r2SCAN+rVV10 run on 2H-MoS2 (space group P63/mmc), interstitial B (remark: the spin is unsure; a lower state may be missing) finished: local moment on the B atom (charge -2, in its PAW sphere) = 0.01 μB
r2SCAN meta-GGA run on fluorite CaF2, B interstitial (remark: the spin is unsure; a lower state may be missing) finished: local moment on the B atom (charge -1, in its PAW sphere) = 0.64 μB, local moment on the B atom (charge -3, in its PAW sphere) = 0.65 μB
r2SCAN meta-GGA run on α-Si3N4, B substituting for N, on the 2a site with 3 Si neighbours at a mean 1.73 Å (remark: the spin is unsure) finished: local moment on the B atom (charge +1, in its PAW sphere) = 0.24 μB, local moment on the B atom (charge -1, in its PAW sphere) = 0.32 μB
r2SCAN meta-GGA run on rhombohedral YOF (space group No. 166), B interstitial (remark: the spin is unsure; a lower state may be missing) finished: local moment on the B atom (charge 0, in its PAW sphere) = 0.30 μB, local moment on the B atom (charge -1, in its PAW sphere) = 0.38 μB, local moment on the B atom (charge -2, in its PAW sphere) = 0.23 μB
r2SCAN meta-GGA run on baddeleyite (ZrO2), B substituting for O, on the 4e site with 3 Zr + 1 O neighbours at a mean 2.21 Å finished: local moment on the B atom (charge 0, in its PAW sphere) = 0.24 μB